DFT results

Within DFT-PBE, a neutral Cs self-interstitial (Csᵢ) in Br₁₀CdCs₆Zn (space group No. 121) (supercell size: 36 atoms) is found to have a calculated width of the largest electronic gap close to E_F of 2.263 eV and a calculated E_LUMO − E_HOMO of 0.342 eV.
A nanosheet of arsenic(III) oxide (As₂O₃) (space group No. 14) (2L) was studied in PBE+D3(BJ), where its cleavage energy E_cl equals 0.29 J/m2.
Ge3Si3N8 (space group Imm2) was studied in DFT-PBE, where its m_e* equals 0.38 m_e.
Within PET-OMat-S (machine-learned potential), CGe₂K₂S (space group No. 156) is found to have a volume per atom of 21.4 Å³ per atom.
A neutral Zn-site vacancy (V_Zn) (site 2 of 4) in 8H-zinc sulphide (supercell size: 48 atoms) was studied in DFT-r2SCAN (remark: doubtful: the moment doesn't fit the electron count, so bands are partly filled on this k-mesh), where its net μ_spin per cell equals 1.58 μ_B and its maximum spin magnetic moment on a single atom equals 0.212 μ_B.
the AsGa₂InP₂(010) surface (space group No. 44) (thickness t = 8.0 Å) was studied in revTPSS, where its electron affinity equals 4.11 eV.
Within DFT (LDA), a neutral Se vacancy in Zn2SSe (space group R3m) (28-atom cell, from the pure elements) (remark: doubtful: it includes the strain energy of another functional's geometry) is found to have a formation energy of 3.32 eV.
Within DFT-PBEsol, the GaIn(110) surface (space group No. 221) (thickness t = 10.0 Å) is found to have an E_vac − E_F of 3.92 eV.
Within DFT-PBE, AuInSeTe (space group No. 160) is found to have a frequency of the lowest Γ-point optical mode (negative values denote imaginary frequencies) of 27.80 cm⁻¹.
Within r²SCAN+D3(BJ), Hf₂S₆Ti (space group No. 12) is found to have a cell parameter a of 13.15 Å, a b-axis lattice constant of 3.557 Å, a unit cell dimension c of 8.465 Å, a crystallographic density D_x of 5.200 g/cm³, a ⟨d_NN⟩ of 2.473 Å and a lattice parameter β (conventional cell) of 105.5 degrees.
A sheet of Al4TeSeSO was studied in DFT-r2SCAN (remark: doubtful), where its VBM depth below vacuum equals 4.77 eV.
Within DFT-r2SCAN, the Si₂Sn(110) surface (space group No. 141) (thickness t = 5.2 Å) is found to have a DOS within ~0.2 eV of E_F of 0.531 states/eV per atom.
Within DFT-PBE, MoN₂Ti₃ (space group No. 44) is found to have a DOS within ~0.2 eV of E_F of 0.698 states/eV per atom.
A Br atom occupying a S lattice site (Br_S) (site 2 of 5) in S₅SeTi₃ (space group No. 156) (substitution level 1/20) was studied in DFT (LDA), where its DOS within ~0.4 eV of E_F equals 0.300 states/eV per atom.
Within DFT-PBE, a sheet of GeSb2Se2Te2 (space group R3m) (1 layer) (remark: doubtful) is found to have an electron affinity of 5.03 eV.
The (110) surface of B2 NiMn (space group Pm-3m) (8.1 Å film) was studied in revPBE, where its DOS within ~0.2 eV of E_F equals 0.607 states/eV per atom, its spin polarization near E_F equals -29.72 % and its maximum spin magnetic moment on a single atom equals 3.762 μ_B.